First-principles data

Formula, System, Theory, Remark, Result
the gas-phase ligand exchange GeCl4 + AlI3 → GeCl3I + AlClI2, -, ωB97X-D3(BJ), -, r_Ge–I (new bond in product 1) 2.45 Å; Mayer bond order of the new Ge-I bond in the first product 1.11; Hirshfeld atomic charge of germanium in product 1 0.36 e
gaseous GeI, -, PBE0-D3(BJ), spin-orbit coupling is treated only roughly, distance from the central Ge to the ligand I atom 2.525 Å; intrinsic atomic orbital partial charge on the central germanium 0.11 e; QTAIM atomic charge q(Ge) at the central atom 0.40 e
gaseous GeI3⁻, "singlet, anion of: triiodogermyl radical", ωB97X-D3(BJ), -, distance from central Ge to ligand I 2.637 Å; bond angle ∠(I–Ge–I) 98 deg